Calculated properties

| formula | symmetry | functional | result |
|---|---|---|---|
| CsP2IO8 | C2/m | r²SCAN | NN P–O separation 1.48 Å; NN I–O separation 2.06 Å; NN Cs–O separation 3.15 Å |
| ScZr2Ni2 | C2/m | r²SCAN | zz component of the Sc electric-field-gradient tensor in its principal axis system -2.51 ×10²¹ V/m²; EFG asymmetry parameter η at the Sc site 0.39; magnitude of the Sc quadrupole coupling constant 13.4 MHz; Sc NQR frequency ν_NQR (highest line) 2.82 MHz |
| Bi4NiS7 | C2/m | r²SCAN | compression modulus 39 GPa |
| BaAlRuO6 | P312 | r²SCAN | me* (∥ ab) 8.4 m_0; effective electron mass in the c direction 3.7 m_0 |
| SrRh2As2 | P4/nmm | r²SCAN | average Bader charge of Sr 1.40 e; average Bader charge of Rh -0.43 e; average Bader charge of As -0.27 e |
| Ba2IClF2 | P4mm | r²SCAN+rVV10 | density of states effective mass for electrons 0.56 m_0; effective density of states for electrons at T = 300 K 1.1e+19 per cm³; splitting between the lowest and second-lowest conduction bands 0.71 eV; mh* 2.0 m_0; mdh* 5.1 m_0; effective density of states in the valence band at 300 K 2.9e+20 per cm³ |
| InIrO4 | P2/c | r²SCAN | indium 5s density of states at the Fermi energy per eV per indium atom 0.016; indium 5p density of states at the Fermi energy per eV per indium atom 0.020; iridium 5d density of states at the Fermi energy per eV per iridium atom 1.10; oxygen 2p density of states at the Fermi energy per eV per oxygen atom 0.26 |
| La4BBr5 | C2/m | r²SCAN+rVV10 | mean Bader atomic volume of lanthanum 24.3 Å3; mean Bader atomic volume of boron 25.4 Å3; mean Bader atomic volume of bromine 38.4 Å3 |
| ZnNiP2O7 | P-1 | r²SCAN+U | magnitude of the Ni quadrupole coupling constant 23.6 MHz; Ni NQR frequency ν_NQR (highest line) 11.8 MHz |
| Fr2B2S5 | Cmcm | r²SCAN+rVV10 | average Bader charge of Fr 0.84 e; average Bader charge of B 1.76 e; average Bader charge of S -1.04 e |
| Nb4InB2S | P-6m2 | r²SCAN | mean imaginary part of the interband dielectric function from 800 to 2500 nm 29 |
| KCuMnSe3 | P2_1/m | r²SCAN | total magnetic moment per atom 0.5 μ_B/atom |
| C7H15N3O6 | P1 | r²SCAN+rVV10 | me* 7.30 m_0 |
| SrYScTe4 | P2/m | r²SCAN+rVV10 | density of states effective mass for electrons 0.74 m_0; effective density of states for electrons at T = 300 K 1.6e+19 per cm³; splitting between the lowest and second-lowest conduction bands 0.84 eV; mh* 0.37 m_0; mdh* 0.45 m_0; effective density of states in the valence band at 300 K 7.5e+18 per cm³ |
| Ta2VMo3 | P4/mmm | r²SCAN | DOS at the Fermi level (SOC included) 0.62 per eV per atom |
| ScFeP | P-62m | r²SCAN | normalized volume derivative of the magnetic moment, (V/M)(dM/dV) 2.34; bulk modulus B 128 GPa |